Simulation summary

r2SCAN with half a core hole run on amorphous In-Ga-Zn oxide (In:Ga:Zn = 4:2:3), O atom (neighbours Ga at 1.81 Å (which has 4 O), Ga at 1.87 Å (4 O), Ga at 1.91 Å (4 O); 2.42 Å from the defect) at an O vacancy (charge +2; the missing O was bonded to 2 In and 2 Ga; nearest metals Ga at 2.3 Å, In at 2.3 Å, Ga at 2.6 Å, In at 2.6 Å and In at 3.4 Å) (remark: such values missed their lab check; a learned potential made the glass) finished: chemical shift of the O K absorption edge onset vs. the same atom with the defect absent = 0.37 eV, O K-edge XAS centroid shift vs. the same atom in the defect-free structure = -0.09 eV
r2SCAN+rVV10//rev-vdW-DF2 run on reaction Ti(N(CH3)2)(NH)* → Ti(HN(CH3)2)N* on N/Ti-terminated TiN(100) (remark: this method puts whole depositions too far uphill) finished: ΔEr (each adsorbed species calculated separately) = 1.35 eV
r2SCAN run on amorphous indium gallium zinc oxide with an atomic ratio of In:Ga:Zn = 1:2:1, In atom (with a share of the trapped electrons; neighbours O at 2.10, 2.30, 2.37 and 2.59 Å; nearest metal In at 2.76 Å; 1.81 Å from the defect) at an O vacancy (charge 0; the missing O was bonded to 3 In; nearest metals In at 1.8 Å, In at 2.0 Å, In at 2.6 Å, Ga at 3.4 Å and Ga at 4.0 Å) (remark: such values missed their lab check, which had only other elements; a learned potential made the glass; includes a lasting rearrangement of the glass) finished: ¹¹⁵In NQCC (C_Q) = -362 MHz, asymmetry parameter of the nuclear quadrupole interaction = 0.51
transition-state theory on r2SCAN-D4//PBE0-D3(BJ) run on the gas-phase reaction ScEt3 → ScHEt2 + C2H4 (remark: not checked against measurements; the saddle lies below the separated products) finished: lg(k∞/s⁻¹) at T = 200 °C = 3.5, lg(k∞/s⁻¹) at T = 300 °C = 5.2, lg(k∞/s⁻¹) at T = 400 °C = 6.3